Computed values

Q: What does HSE06 ΔSCF on r2SCAN+rVV10 geometries give for an N atom (in C9H24N3Zr; bonded to 2 C and Zr; one of 2 alike) of the adsorbed product of the step O-H* + Zr(NEtMe)4 → O-Zr(NEtMe)3* + HNEtMe on monoclinic ZrO2(001) hydroxylated to 7.5 bridged OH groups/nm² (0.93 nm⁻² coverage) (remark: its lab check passed, but had no case like this; the product may have lower forms)?
A: The N 1s binding energy (referenced to the vacuum level of the adsorbate-free surface, calibrated to one measured line) is 402.33 eV.

Task: estimate the PBEsol ΔSCF on r2SCAN+rVV10 geometries result for an N atom (in C6H18N3Ti; bonded to 2 C and Ti; accepting an H bond from O; one of 3 alike) of the adsorbed product of the step O-H* + Ti(NMe2)4 → O-Ti(NMe2)3* + HNMe2 on (OH + H)/Ge(100)-(2×1) (one pair per dimer, all OH on one side of the row) (0.78 nm⁻² coverage) (remark: its lab check passed, but had no case like this; the product may have lower forms).
Answer: N 1s binding energy (referenced to the vacuum level of the adsorbate-free surface, calibrated to one measured line) 402.61 eV